DFT results

With r2SCAN, we obtain for monoclinic V6C5 (C2/m) a shear modulus of 185 GPa and a Young's modulus of 444 GPa.
Calculations on Al3PtNi (P-3m1, no. 164) with a learned potential, quasi-harmonic to first order, on a structure that the potential relaxed and DFT didn't yield a thermal expansion along c at 300 K by a learned potential of 7.6 10⁻⁶/K.
With r²SCAN+rVV10, we obtain for Au3RbSe2 (P-3m1, no. 164) a magnetic moment of 0.00 μB per atom.
Measurements on Fe17Y2 (R-3m) find a Curie temperature of 330 K (Th2Zn17 type). With r²SCAN linear response, Monte Carlo, we obtain for Th2Zn17-type Fe17Y2 (transition: Curie) a Curie temperature by linear response of 1488 K.
Calculations on Ba4CaSn3 (I4/mcm) with r2SCAN yield a volume of 42.0 Å³ per atom.
Calculations on Cs2FeO3 (Cmcm) (double counting: following, kelvin: 600) with PBEsol+DMFT at 600 K, paramagnetic yield a gap of the paramagnet by DMFT of 0.0 eV, a paramagnet's largest lasting local moment along one axis by DMFT of 3.7 μB and a largest instantaneous local moment along one axis by DMFT of 3.85 μB.
As measured, V2O5 (orthorhombic, Pmmn) has a formation enthalpy of -1558 kJ/mol (298 K). Calculations on vanadium pentoxide (Fdd2, no. 43) with r2SCAN yield a formation energy of -2.42 eV per atom.
With PBE, we obtain for FeRb3O4 (P-42c, no. 112) a volume of 21.6 Å³ per atom.
Calculations on La4Ni7Sn8 (P-42m) with r2SCAN yield a density of 7.88 g/cm³, an energy above competing phases of 23 meV/atom, a cohesive energy of 4.50 eV/atom and a states at Fermi level of 0.59 per eV per atom.
Calculations on Zn2NH2Cl3 (C2, no. 5) with HSE06 yield a computed band gap of 5.25 eV.
With PBE+U, we obtain for NaNiF3 (Pm-3m) a density of 3.56 g/cm³.
With HSE06, we obtain for TaNaB2O6 (P2_1, no. 4) a volume of 13.4 Å³ per atom.